Simulation summary

With r²SCAN with semicore states, we obtain for an O atom (bonded to 3 Ga at 1.85 to 1.96 Å) in glassy Ga₂O₃ (non-defective cell, melt-quench realization 5) (remark: such values missed their lab check; a learned potential made the glass) a ¹⁷O C_Q of 5.05 MHz.

Calculations on an isolated SnO₂(001) slab of 6 cation planes built from the α-PbO₂-like Pbcn phase (indexing cell 4.7 × 5.7 × 5.2 Å, surface cell 2×1, HF coverage per face: 3 per 54 Å²) with r²SCAN+rVV10 (remark: not checked against measurements; sensitive to the arrangement of H; the k-mesh can miss a band edge) yield an electron affinity from the bulk CBM, averaged over both surfaces of 6.85 eV.

With optB86b-vdW on r²SCAN geometries, we obtain for interstitial Mn diffusion in columbium carbide (Fm-3m) a magnetic moment of Mn in the lowest-energy state of 0.52 μB.

Calculations on the reaction Fe* + F* + SiCl4(g) → FeCl* + SiFCl3(g) at a top Fe atom (originally bonded to 5 F) on FeF3(01-12) at its fivefold site (1.33 nm² cell) with HSE06-D3(BJ)//r²SCAN+rVV10 (remark: not checked against measurements; a state may be metastable) yield a reaction energy of ligand uptake of -0.43 eV.

Calculations on the reaction O-H* + O-Mg(OH)* → (O)2Mg* + H2O (condensation; following O-H* + MgCp2 → O-Mg(C5H5)* + CpH and then O-Mg(C5H5)* + H2O → O-Mg(OH)* + CpH; the grafted Mg is bonded to one O and two OH of the surface) on OH-covered a-SiO₂ with 4.1 OH sites per nm² (slab area 1.45 nm² per cell) with HSE06-D3(BJ)//r²SCAN+rVV10 (remark: one patch of a glass that a learned potential made; the starting surface has a lower form) yield a computed pre-reaction bandgap of the thin slab with surface states included of 6.56 eV, an energy of the slab's highest occupied state with respect to vacuum prior to reaction of -8.11 eV, a slab ε_LUMO referenced to the vacuum level (before reaction) of -1.56 eV, a computed E_LUMO − E_HOMO of the thin slab in the TS configuration (surface states counted) of 6.92 eV, a computed thin-slab Eg including surface states after reaction and desorption of any gaseous byproduct of 6.72 eV and a position of the slab's highest filled level on the vacuum scale following the reaction and release of any volatile product of -8.50 eV.

With r²SCAN+rVV10//rev-vdW-DF2, we obtain for the Rh(C₂H₄)₂(acac) adsorbate on Rh(211) in the presence of 7.9 pre-adsorbed NH per nm² (1.78 nm² cell, acac: acetylacetonate) (remark: the same calculation in rev-vdW-DF2 missed its lab check on clean surfaces; the slab's lower magnetic state isn't used) an Ead (negative = bound) of -1.56 eV.

Calculations on Pd on the Ti site (PdTi) in rutile (titanium(IV) oxide) (charge -1, spin 1/2, about D2h symmetry, nucleus: O with 3 Ti at 1.94 to 1.96 Å, 4.56 Å from the atom with the most spin, mean of 2 alike) with r²SCAN on HSE06 geometries yield an oxygen-17 quadrupole coupling constant (QCC) of 1.15 MHz and a Voronoi spin population of the atom of 0.006 electrons.

With DFT (r2SCAN), we obtain for an O atom (bonded to 2 Ga; to 2 Ga and 1 Zn without the defect; 1.56 Å from the defect) at interstitial H (charge +1; as a hydroxyl; nearest metals Ga at 2.3 Å, Ga at 2.4 Å, Zn at 2.5 Å, Zn at 2.6 Å and Ga at 3.1 Å) in amorphous In-Ga-Zn oxide (In:Ga:Zn = 1:4:1) (remark: not checked against measurements; a learned potential made the glass; without the cell's charged background, about 0.2 eV higher per unit of positive charge; with the core hole its sign may differ) an O 1s BE shift (initial state only) vs. mean O BE of the defect-free film of 0.19 eV and an initial-state ΔBE(O 1s) vs. the same atom without the defect of 0.34 eV.

With DFT (r2SCAN), we obtain for the vacancy–C complex (VN–CB) in h-boron nitride (P6₃/mmc) (at the measured lattice, charge +1, Cs symmetry, atom: the defect's C, with 2 N as neighbours) an Einstein frequency along the stiffest axis (all other atoms fixed) of 1194 1/cm, an Einstein wavenumber along the intermediate principal axis (all other atoms fixed) of 857 1/cm and a lowest principal Einstein frequency of the atom with the rest of the lattice held fixed of 328 1/cm.

With vdW-DF2, we obtain for CF₂ adsorbed on Co(0001) precovered with 1 ML H in fcc hollows (adsorbed without dissociation, 1.19/nm²) (remark: not checked against measurements; at best metastable, as a reacted form is lower in r2SCAN+rVV10) an energy of adsorption, negative when adsorption is favorable of -0.75 eV.

With harmonic transition-state theory on optB88-vdW//rev-vdW-DF2, we obtain for the reaction Zr(N(CH3)2)2(Cp)* → Zr(N(CH3)2)(Cp)* + N(CH3)2* on Al-terminated D023-ZrAl3(110) (remark: the same calculation in rev-vdW-DF2 missed its lab check on barriers) a log10 of the forward rate coefficient in s⁻¹ at 200 °C of 5.7, a log10 of the forward rate coefficient in s⁻¹ at 300 °C of 7.2, a log10 of the forward rate coefficient in s⁻¹ at 400 °C of 8.2 and a log10 of the reverse rate constant in s⁻¹ at 300 °C, per site at unit coverages of -0.4.

Calculations on a rhenium adatom on iridium (111) (not reacted with the substrate) with RPBE (remark: the same calculation in r2SCAN+rVV10 missed its lab check) yield an adatom binding energy Eb, free-atom reference (positive = bound) of 4.88 eV.

With r²SCAN+rVV10, we obtain for Zn and Sn co-doped wurtzite AlN (4.17% and 4.17% of cation sites, respectively) (σ = 0, Al₄₄Zn₂Sn₂N₄₈ SQS (one configuration), homogeneous P reversal, wurtzite → h-BN-like → inverted wurtzite) a cell volume per cation at the saddle point of 20.00 Å³, a c/a at the transition state of 1.288 and a computed band gap (at the transition state) of 3.20 eV.

Calculations on W on the Mg site (WMg) in ordered Mg₀.₅Zn₀.₅O (Pmc2₁) (ordered alloy) with DFT (r2SCAN) (remark: this charge state isn't settled) yield a nearest-neighbor W-O distance (charge state 0) of 1.84 Å and a magnitude of the W displacement from its lattice site for defect charge 0 of 0.39 Å.

With hybrid DFT (HSE06), we obtain for the W–La complex (WHf–LaZr) in ordered Hf₀.₅Zr₀.₅O₂ (Pc) (polar orthorhombic phase, Hf and Zr in alternate (001) planes, charge -3, spin 1, about C1 symmetry, nucleus: O with 1 Hf at 2.06 Å, 1 W at 2.11 Å, 1 Zr at 2.12 Å and 1 La at 2.65 Å, 2.11 Å from the atom with the most spin) an oxygen-17 hyperfine interaction tensor eigenvalue closest to zero of -0.94 MHz, a ¹⁷O principal hyperfine coupling constant (middle by magnitude) of -1.24 MHz, a largest-magnitude principal value of the ¹⁷O hyperfine tensor of 7.38 MHz and a core spin-polarisation contribution to A_iso(¹⁷O) of 1.81 MHz.

With rev-vdW-DF2, we obtain for the band of the antisymmetric Zn-O stretch of O bonded to two Zn and Zr (one mode per cell) at the reacting site before the step O-ZrCl3* + H2O → O-ZrCl2(OH)* + HCl (earlier: ZrCl4 binds at O-H and loses Cl as HCl) on InGaZnO₄ (amorphous, surface OH: 6.9 nm⁻²) (supercell cross-section 1.2 nm²) (remark: not checked against measurements; one small patch, and a learned potential made the glass; other bonds also changed, which the equation doesn't show; less sure, as it couples to atoms that were held) an out-of-plane IR intensity per cell of 0.4 km/mol.

With hybrid DFT (HSE06), we obtain for the Y–Sn complex (YHf–SnHf) in monoclinic hafnium(IV) oxide (P2₁/c) (lowest formation energy configuration for each q) (remark: the supercell may bias an open shell's anisotropy; not checked against measurements) a strain derivative of the formation energy in charge state 0 under tensile biaxial strain in the (001) plane of -90 meV/% and a dE_f/dε (uniaxial stress ∥ [100], tensile ε > 0, q = 0) of -25 meV/%.

Calculations on an ordered monolayer of the phosphonic acid C12H24F3O3P (R-PO(OH)2 → RPO3H* + ½ H2, R = 12,12,12-trifluorododecyl) on clean aluminum (111) surface with r²SCAN+rVV10 on rev-vdW-DF2 geometries (remark: this kind of calculation missed its lab check) yield a most stable coverage by energy per molecule (among 3.63, 4.15 and 4.84) of 3.63 molecules/nm².

With r²SCAN+rVV10, we obtain for the Si(111) surface with every top-layer Si capped by one OH, after 5.2 OH per nm² are exchanged for F (1.15 nm^2 surface supercell) (remark: from a provisional projection) a mean F-Si ICOHP for added F bonded to 1 Si of -8.01 eV and a mean ICOBI per F–Si bond, added F with 1 Si neighbors of 0.66.

With hybrid DFT (HSE06), we obtain for an N vacancy near the interface of a Si₃N₄ layer on the polar faces of Al₀.₂₅Ga₀.₇₅N (depth 3.9 Å into Al₀.₂₅Ga₀.₇₅N from interface 1 (metal-face Al₀.₂₅Ga₀.₇₅N(0001)/Si₃N₄ interface), bonded to 4 Ga) (remark: one site in one model; this method missed its lab check) an ε_vert(+1→0) − E_VBM(Al₀.₂₅Ga₀.₇₅N) of 3.70 eV, an E_rel (q: +1 → 0, after the vertical transition) of 0.68 eV, an ε_vert(0→+1) − E_VBM(Al₀.₂₅Ga₀.₇₅N) of 2.30 eV, an E_rel (q: 0 → +1, after the vertical transition) of 0.71 eV and a ΔQ (+1/0) of 2.6 amu^½ Å.

With DFT (r2SCAN), we obtain for Re on Zr's site in ZrB2 (P6/mmm) (remark: not checked against measurements; may not be converged with the cell's size) a defect formation energy of dissolved Re, chemical potentials fixed by bulk Re and bulk Zr of 4.12 eV.

Calculations on the reaction Ni(acac)2* → Ni(CH3C(O)CHC(CH2)O)(acac)* + H* on Ni/Si-terminated NiSi(111) precovered with 2.6 N(CH3)2 per nm² (1.54 nm² cell, acac: acetylacetonate) with harmonic transition-state theory on optB88-vdW//rev-vdW-DF2 (remark: the same calculation in rev-vdW-DF2 missed its lab check on clean surfaces' barriers; the layer rearranges into a higher form than its reference, and a lower one may exist; an adsorbed state may be short-lived; a lower path, on which other bonds change too, may exist; only an estimate, as no saddle converged; may be too fast, as any rise to the separated fragments isn't counted) yield a log10 of the forward rate coefficient in s⁻¹ at 200 °C of -3.4, a log10 of the forward rate coefficient in s⁻¹ at 300 °C of -0.5 and a log10 of the forward rate coefficient in s⁻¹ at 400 °C of 1.5.

Calculations on the reaction Ni(tmeda)Cl2* → NiCl2* + tmeda* on Al-terminated NiAl(100) (tmeda: tetramethylethylenediamine) with harmonic transition-state theory on optB88-vdW//rev-vdW-DF2 (remark: the same calculation in rev-vdW-DF2 missed its lab check on barriers; the barrier may be far too high, as the path may not begin at the reactant's lowest pose; it probably has a faster way to split; only an estimate, as no saddle converged) yield a log10 of the forward rate coefficient in s⁻¹ at 200 °C of 3.4, a log10 of the forward rate coefficient in s⁻¹ at 300 °C of 5.3, a log10 of the forward rate coefficient in s⁻¹ at 400 °C of 6.7, a log10 of the reverse rate constant in s⁻¹ at 300 °C, per site at unit coverages of 5.7 and a log₁₀ of the surface reaction probability per collision from the gas phase at 300 °C of 0.0.

With LDA + Kubo-Greenwood on PBEsol geometries, we obtain for a random distribution of Ag on the Co sublattice of cobalt disilicide (Fm-3m) (36% of Co sites, equivalent to 12.1 per 100 total lattice sites, no thermal vibrations, isotropic average) a residual (zero-temperature) resistivity of 40.4 micro-ohm cm and a residual electrical resistivity normalized by defect concentration of 3.3 μΩ cm per % of sites.

Calculations on cleavage on the (001) plane of CuAl2 (I4/mcm) (C16 structure, cut between atomic planes 1.20 Å apart, with Cu outermost on one side and Al on the other) with DFT (r2SCAN) (remark: not checked against measurements) yield a Griffith work of fracture after relaxation in a 1×1 in-plane cell (both fracture surfaces together) of 2.85 J/m², an ideal work of separation W_sep to create two unrelaxed surfaces of 3.19 J/m², a maximum traction under rigid separation of 19.0 GPa, a crack opening at the maximum of the traction–separation curve of 0.52 Å and an unrelaxed work of separation per bond broken of 0.32 eV.

With HSE06 ΔSCF on r²SCAN geometries, we obtain for F on O's site next to Ga on Zr's site in monoclinic ZrO2 (P21/c) (charge -2, on the O site with 3 Zr at 2.05 to 2.16 Å, atom: F with 2 Zr at 2.07 to 2.21 Å, 1 Ga at 2.34 Å and 1 O at 2.46 Å, part of the defect) (remark: such values missed their lab check, which had only other elements) a F 1s BE shift referenced to the fluorine-on-oxygen defect with charge +1 of -1.57 eV.

Calculations on an adlayer of Cp on Mo/Si-terminated tetragonal MoSi2(110) (cell cross-section 1.61 nm^2) with RPBE//rev-vdW-DF2 (remark: not checked against measurements; the surface itself rearranges; a forced packing, past saturation) yield a mean formation energy per adsorbate at 5.6 per nm², against CH₄(g) and H₂(g) of 8.10 eV.

Calculations on the reaction Te-O + NH3 → Te-NH2 + H-O of one molecule with one Te-O bond in amorphous TeO2 (at one 2.12 Å bond picked for a low product, with the attacked Te bonded to 4 O, and the leaving O to 2 Te at an angle of 141° to the bond) with r²SCAN on r²SCAN+rVV10 geometries (remark: not checked against measurements; a learned potential made the glass; other bonds change too) yield a ΔE(free molecule + empty glass → pre-reaction complex) of 1.47 eV.

With RPBE//r²SCAN+rVV10, we obtain for the removal of one surface atom as SiH3(g) on H/4H-SiC(11-20) at 29.8 H per nm², starting from the bare surface (1.07 nm^2 surface supercell) (remark: not checked against measurements; a rebuilt layer, which a real surface needn't reach; an upper bound) a ΔE_rem (minimum over sites found, any ligands supplied by the surface) of 3.38 eV.

Calculations on the reaction N-H* + HfBr4 → N-HfBr3* + HBr (first ligand exchange) on β-Si₃N₄(0001) bearing 6.0 NH₂ groups and 6.0 NH groups per nm² (periodic surface cell, 1.50 nm²) with ωB97M-V//r²SCAN+rVV10 (remark: r2SCAN+rVV10 missed its lab check on barriers; a lower path may exist) yield an activation barrier relative to the adsorbed state of 0.85 eV.

Calculations on the reaction Ru(cymene)(tmm)* → Ru(cyclo[C(C(CH3)2)CHCHC(CH3)CHCH])(tmm)* + H* on Ru(0001) precovered with 5.0 O per nm² (1.59 nm² cell, cymene: p-cymene, tmm: trimethylenemethane) with harmonic transition-state theory on rev-vdW-DF2 (remark: this method missed its lab check on clean surfaces' barriers; may be too fast, as any rise to the separated fragments isn't counted) yield a log10 of the forward rate coefficient in s⁻¹ at 200 °C of 8.8, a log10 of the forward rate coefficient in s⁻¹ at 300 °C of 9.6 and a log10 of the forward rate coefficient in s⁻¹ at 400 °C of 10.1.

Calculations on Si(OH)₃-N(SiH₃)₂ + H₂O₂ (O-O intact) in aqueous solution, Si-N bond cleavage (silicon nitride cluster model) (with 3 extra explicit water molecules and 1 M etchant, via an associative route) with PBE0-D3(BJ)/SMD//B3LYP-D4 (remark: this method missed its lab check; the change with temperature is unreliable; ωB97M-V's Si-N barriers are far below those from measured etch rates) yield a base-10 logarithm of the per-bond Eyring rate in s⁻¹ at 80 °C and an etchant concentration of 1 mol L⁻¹ of -3.4.